{"compound": "low-density amorphous InGaZnO4 (5.24 g/cm³)", "system": "O atom (bonded to 1 In, 1 Ga and 2 Zn; 2.93 Å from the defect) at interstitial H (charge +1; as a hydroxyl; nearest metals Zn at 2.4 Å, In at 2.6 Å, In at 2.9 Å, In at 3.1 Å and Ga at 3.2 Å)", "method": "HSE06 on r²SCAN geometries", "remark": "such values missed their lab check; a learned potential made the glass; the sign means little, as η is near 1", "electric quadrupole coupling constant C_Q of the O-17 nucleus [MHz]": 2.31}
{"compound": "amorphous form of Ga2O3", "system": "O atom (of a hydroxyl; neighbours Ga at 1.92 Å (which has 4 O), Ga at 1.93 Å (5 O); H at 0.968 Å; 0.97 Å from the defect) at interstitial H (charge +1; as a hydroxyl; nearest metals Ga at 2.5 Å, Ga at 2.6 Å, Ga at 2.9 Å, Ga at 3.0 Å and Ga at 3.3 Å)", "method": "HSE06 on r²SCAN geometries", "remark": "such values missed their lab check; a learned potential made the glass; the sign means little, as η is near 1", "electric quadrupole coupling constant C_Q of the O-17 nucleus [MHz]": 7.54, "η (EFG)": 0.90}
{"compound": "amorphous GaZnO_x (Ga/Zn = 5/1)", "system": "O atom (bonded to 3 Ga at 1.84 to 1.93 Å) (the higher in coupling of 2 such), quenched structure 2, no defects", "method": "HSE06 on r²SCAN geometries", "remark": "such values missed their lab check; a learned potential made the glass", "electric quadrupole coupling constant C_Q of the O-17 nucleus [MHz]": 5.83}
{"compound": "amorphous In-Ga oxide (In:Ga = 1:1)", "system": "O atom (bonded to 1 In and 2 Ga; to 2 In and 1 Ga without the defect; 3.58 Å from the defect) at an O vacancy holding one H (charge -1; as H on metal; the missing O was bonded to 1 In and 2 Ga; nearest metals In at 1.5 Å, Ga at 1.7 Å, Ga at 2.7 Å, Ga at 3.5 Å and In at 3.7 Å)", "method": "LAK on r²SCAN geometries", "remark": "such values missed their lab check; a learned potential made the glass; metals trap two of the electrons, and in HSE06 such forms are almost never as stable as charge +1", "electric quadrupole coupling constant C_Q of the O-17 nucleus [MHz]": 3.77}
{"compound": "amorphous mixed oxide of indium, gallium and zinc in the atomic proportions 1:2:1", "system": "O atom (bonded to 1 In and 2 Ga; 3.45 Å from the defect) at an O vacancy holding two H (charge 0; as two H on metals; the missing O was bonded to 1 Ga and 3 Zn; nearest metals Zn at 1.7 Å, Zn at 1.9 Å, Zn at 1.9 Å, Ga at 2.4 Å and In at 3.5 Å)", "method": "HSE06 on r²SCAN geometries", "remark": "such values missed their lab check; a learned potential made the glass; includes a lasting rearrangement of the glass", "electric quadrupole coupling constant C_Q of the O-17 nucleus [MHz]": 6.64}
{"compound": "amorphous In-Ga-Zn oxide (In:Ga:Zn = 2:1:3)", "system": "O atom (bonded to 3 In and 1 Ga; 3.94 Å from the defect) at an O vacancy holding one H (charge -1; as H on metal; the missing O was bonded to 2 In and 1 Zn; nearest metals Zn at 1.8 Å, In at 2.1 Å, In at 2.3 Å, In at 3.3 Å and In at 3.4 Å)", "method": "HSE06 on r²SCAN geometries", "remark": "such values missed their lab check; a learned potential made the glass; metals trap two of the electrons, and in HSE06 such forms are almost never as stable as charge +1; includes a lasting rearrangement of the glass", "electric quadrupole coupling constant C_Q of the O-17 nucleus [MHz]": 2.91}
{"compound": "amorphous mixed oxide of indium, gallium and zinc in the atomic proportions 3:1:2", "system": "O atom (bonded to 3 Ga; 3.70 Å from the defect) at interstitial H (charge +1; as a hydroxyl; nearest metals Zn at 2.4 Å, In at 2.5 Å, In at 2.7 Å, Ga at 3.0 Å and In at 3.0 Å)", "method": "r2SCAN", "remark": "such values missed their lab check; a learned potential made the glass", "electric quadrupole coupling constant C_Q of the O-17 nucleus [MHz]": 6.14, "η (EFG)": 0.20}
{"compound": "amorphous mixed oxide of indium, gallium and zinc in the atomic proportions 2:1:1", "system": "O atom (bonded to 1 In, 1 Ga and 2 Zn at 1.86 to 2.24 Å), quenched structure 2, no defects", "method": "r²SCAN with semicore states", "remark": "such values missed their lab check; a learned potential made the glass", "electric quadrupole coupling constant C_Q of the O-17 nucleus [MHz]": -2.01}